Calculated properties

| crystal | space group | case | theory | N(E) within ~0.2 eV of E_F [states/eV per atom] |
|---|---|---|---|---|
| monoclinic ScHf5C6 | C2/m, #12 | (010) surface, 14.7 Å film | r2SCAN meta-GGA | 0.293 |